Simulation summary

clean Ge(001)-2×1, with its top layer of Si, reaction AsH3(g) → AsH2* + H* (dissociative adsorption) at the two atoms of one dimer (bare Si and bare Si), 2.56 nm² cell; r2SCAN+rVV10; zero-point energy correction to the activation energy from the adsorbed state: -0.09 eV; ZPE contribution to the saddle-point energy relative to the separated reactants: -0.02 eV; ZPE shift of the initial-state adsorption energy (before reaction): 0.07 eV; ΔZPE of reaction (separated reactants → product): 0.07 eV
hydroxylated α-cristobalite SiO2(101) with 4.9 single silanols per nm², reaction O-H* + SiMe3Cl + NMe3 → O-SiMe3* + NMe3·HCl (first ligand exchange), 1.63 nm² cell; r2SCAN+rVV10 (remark: the relay never takes the proton); zero-point energy correction to the activation energy from the adsorbed state: -0.02 eV; ZPE contribution to the saddle-point energy relative to the separated reactants: -0.01 eV
Mo(110) clean surface, reaction SiMe3* → SiMe2* + Me* (further dissociation; following SiMe3(NMe2) → SiMe3* + NMe2*; the grafted Si is bonded to three Mo of the surface), 1.12 nm² cell; r2SCAN+rVV10; zero-point energy correction to the activation energy: -0.05 eV; change in zero-point energy on reaction: -0.06 eV
Ru(0001) with O adatoms occupying one in four hcp hollows in a (2×2) array, reaction Ru(dmbd)(CO)3 → Ru(dmbd)(CO)2* + CO* (dissociative adsorption; dmbd = 2,3-dimethylbutadiene), 1.01 nm² cell; r2SCAN+rVV10; zero-point energy correction to the activation energy from the adsorbed state: -0.04 eV; ZPE contribution to the saddle-point energy relative to the separated reactants: -0.05 eV; ZPE shift of the initial-state adsorption energy (before reaction): -0.01 eV; ΔZPE of reaction (separated reactants → product): -0.01 eV